{"formula": "Cu4S6SiSn", "sg": "No. 8", "xc": "GAM", "remark": "doubtful: it includes the strain energy of another functional's geometry", "formation energy from the elements [eV per atom]": -0.3}
{"formula": "Cl4FIn2Ti", "sg": "No. 123", "xc": "DFT (LDA)", "remark": "doubtful: it includes the strain energy of another functional's geometry", "formation energy from the elements [eV per atom]": -1.8}
{"formula": "C3H3BrN2O3", "sg": "No. 11", "xc": "DFT (LDA)", "remark": "doubtful: it includes the strain energy of another functional's geometry", "formation energy from the elements [eV per atom]": -0.3}
{"formula": "Au3Sn", "sg": "No. 59", "xc": "DFT-PBEsol", "formation energy from the elements [eV per atom]": -0.1}
{"formula": "AgAl4Co2Ir", "sg": "No. 12", "case": "C2/m order", "xc": "DFT-PBEsol", "formation energy from the elements [eV per atom]": -0.5}
{"formula": "MoNbS8Sn2", "sg": "No. 12", "xc": "MACE-MPA-0 (machine-learned potential)", "formation energy from the elements [eV per atom]": -0.5}
{"formula": "C10H12Cl2AgN4O2", "sg": "No. 2", "xc": "DFT-r2SCAN", "remark": "doubtful: it includes the strain energy of another functional's geometry", "formation energy from the elements [eV per atom]": -0.2}
{"formula": "AsGaIn5P5", "sg": "No. 156", "xc": "PET-OMAD-S (machine-learned potential)", "formation energy from the elements [eV per atom]": -0.2}